Computed values

| compound | system | method | remark | electron affinity [eV] |
|---|---|---|---|---|
| CrWO₆ | sheet | DFT-PBE | doubtful | 6.91 |
| GeBi₂Te₄ | sheet, in-plane εxx = εyy = +3% | DFT-PBE | - | 4.57 |
| Bi2Te3 | sheet | PBE0@PBE | - | 3.92 |
| Sn3S2Se4 | sheet, +0.8% biaxial strain in its plane | PBEsol+SOC | doubtful | 5.17 |